crystal  functional  remark  adsorption energy E_ads in the physisorbed state (negative when bound) [eV]
one H2 molecule on free-standing graphene with a four-atom hole (one C and its three neighbours)  rev-vdW-DF2 on r²SCAN+rVV10 geometries  r2SCAN+rVV10 missed its lab check on the few such cases measured  -0.056